formula  symmetry  system  functional  remark  surface formation energy [J/m^2]
ScRbS2(11-20)  #166  9.5 Å thick film  HISS  doubtful: it includes the strain energy of another functional's geometry  0.59
TiTaMo3  Fmm2  (100) surface, 9.5 Å film  GGA-PBEsol  -  3.27
Mg2GeSiN4  Pmn21  (110) surface, 8.4 Å film  LDA (VWN)  doubtful: it includes the strain energy of another functional's geometry  1.77
InPdRhY(110)  #216  9.4 Å thick film  PET-OMat-S (machine-learned potential)  -  0.92
Sn2Te5(100)  #12  5.8 Å thick film  SevenNet-l3i5 (machine-learned potential)  -  0.09
Ir4Fe3Cr(100)  #139  9.3 Å thick film  GGA-PBEsol  doubtful  3.22
InRuZr6(10-10)  #148  4.7 Å thick film  GAM  doubtful: it includes the strain energy of another functional's geometry  1.76
K2CsAt3(10-10)  #164  9.0 Å thick film  HSE  -  0.22
L10 IrTa(110)  -  8.1 Å thick film  GGA-PBEsol  -  3.28
Ni3ZnAl2  P4/mmm  (110) surface, 6.1 Å film  LDA  doubtful: it includes the strain energy of another functional's geometry  1.96
Li2FrAs(010)  #59  7.0 Å thick film  r²SCAN+D3(BJ)+SOC  -  0.44
Sn6Au2NiPd(010)  #14  12.8 Å thick film  N12  doubtful: it includes the strain energy of another functional's geometry  0.61
MgAs2O6(11-20)  #162  7.2 Å thick film  LDA  doubtful: it includes the strain energy of another functional's geometry  1.74
Zn2NiSc3(110)  #123  6.8 Å thick film  HISS  doubtful: it includes the strain energy of another functional's geometry  1.48
SnPb2S2Te(10-10)  #164  11.1 Å thick film  GGA-PBEsol  doubtful: the cell's symmetry or starting geometry may have kept it from a lower structure  0.35
YRuSi  P4/nmm  (100) surface, 6.2 Å film  HSE  doubtful: it includes the strain energy of another functional's geometry  1.86